crystal & symmetry & method & remark & net spin moment [μ_B/atom] \\
\hline
Mg2 Ni1 Y1 & Cmcm & DFT (PBE) & - & 0.00 \\
La5Ir2Sn & I4/mcm & DFT (PBE) & - & 0.00 \\
Rb3Bi2F9 & P-3m1 & r2SCAN meta-GGA & - & 0.00 \\
Be3 Co2 Lu1 & P6/mmm & r2SCAN meta-GGA & - & 0.00 \\
Cu3 O4 & C2/m & r2SCAN+rVV10 & - & 0.00 \\
Ba3AcFe4O12 & Im-3m & r2SCAN+U & - & 0.85 \\
Nb2MoB2 & P4/mbm & DFT (PBE) & - & 0.00 \\
As1 B1 O3 & R3c & r2SCAN+rVV10 & - & 0.00 \\
Br3 I3 Mn1 Tc1 & P3 & r2SCAN+U & - & 0.00 \\
Li2Fe(SO4)2 & C2 & r2SCAN meta-GGA & - & 0.00 \\
Ge1 Pb1 Te1 Zr1 & P4/nmm & r2SCAN meta-GGA & - & 0.00 \\
half-Heusler LuPtSb & F-43m & DFT (PBE) & - & 0.00 \\
Cr3 Ge1 N1 & P-42₁m & DFT (PBEsol) & the magnetic order is undecided & 0.10 \\
Ag1 Be2 In1 Te4 & I-42m & r2SCAN+rVV10 & - & 0.00 \\
Ba1 Cu1 F4 & R-3 & DFT (PBE) & - & 0.17 \\
As1 Br1 Cl4 & P-43m & r2SCAN+D4 & - & 0.00 \\